Crystal; Symmetry; System; Method; Remark; Result
Bi6CaIn3Sr2; C2/m; +1.5% shear deformation between [001] and [010]; DFT-r2SCAN; -; lowest optical phonon at the zone centre (negative if imaginary) 15.05 cm⁻¹
AgAu2Nb; P4/mmm; -; DFT-r2SCAN; -; volume 17.4 Å³ per atom
PtCu3; Cmmm; -; DFT-r2SCAN; -; "density 12.70 g/cm³; mean distance to the nearest neighbour 2.586 Å; lattice constant a 5.241 Å; lattice constant b 7.057 Å; lattice constant c 2.727 Å; mean distance from the Cu site to its 12 nearest neighbours 2.615 Å"
InGaSTe; Pm; -; DFT-PBEsol; -; volume 25.8 Å³ per atom
In4N4SZn; R3m; -2% equibiaxial strain in (0001); DFT-r2SCAN; -; lowest optical phonon at the zone centre (negative if imaginary) 41.26 cm⁻¹
Ag2ZnSiO4; Pc; +1% uniaxial strain along [001]; DFT-r2SCAN; without LO-TO splitting; top optical phonon 929 cm⁻¹
MoNi; Pmma; +4.5% shear deformation between [001] and [100]; DFT-HSE06; without LO-TO splitting; top optical phonon 267 cm⁻¹
WRu2Zn; Fm-3m; at 7.5 GPa; DFT-HSE06; -; theoretical band gap 0.00 eV